Ca$_3$Pd$_8$Ga (space group R3m)
functional: r2SCAN meta-GGA
mean Bader basin volume (Ca): 13.3 Å³
mean Bader basin volume (Pd): 20.2 Å³
mean Bader basin volume (Ga): 18.8 Å³

TiNbMoRh (space group P4mm)
functional: r2SCAN meta-GGA
mean Bader basin volume (Ti): 10.1 Å³
mean Bader basin volume (Nb): 14.2 Å³
mean Bader basin volume (Mo): 18.7 Å³
mean Bader basin volume (Rh): 20.1 Å³

Mn14FeCo (space group P4/mmm)
functional: r2SCAN meta-GGA
mean Bader basin volume (Mn): 13.7 Å³
mean Bader basin volume (Fe): 14.2 Å³
mean Bader basin volume (Co): 14.5 Å³

Ba$_4$Pt$_2$Au (space group I$\bar{4}$2d)
functional: r2SCAN meta-GGA
mean Bader basin volume (Ba): 28.7 Å³
mean Bader basin volume (Pt): 40.0 Å³
mean Bader basin volume (Au): 40.0 Å³

Sr$_2$UZrO$_6$ (space group P2$_1$/c)
functional: r²SCAN+U
mean Bader basin volume (Sr): 16.8 Å³
mean Bader basin volume (U): 16.7 Å³
mean Bader basin volume (Zr): 10.1 Å³
mean Bader basin volume (O): 14.9 Å³

BaSr(SeO3)2 (space group R-3)
functional: r2SCAN meta-GGA
mean Bader basin volume (Ba): 26.8 Å³
mean Bader basin volume (Sr): 17.1 Å³
mean Bader basin volume (Se): 14.6 Å³
mean Bader basin volume (O): 17.7 Å³

Ca$_2$RuZn$_2$ (space group Immm)
functional: r2SCAN meta-GGA
mean Bader basin volume (Ca): 15.0 Å³
mean Bader basin volume (Ru): 32.1 Å³
mean Bader basin volume (Zn): 22.8 Å³

YbRuRhGe$_2$ (space group I$\bar{4}$m2)
functional: r2SCAN meta-GGA
mean Bader basin volume (Yb): 16.0 Å³
mean Bader basin volume (Ru): 19.0 Å³
mean Bader basin volume (Rh): 19.0 Å³
mean Bader basin volume (Ge): 17.0 Å³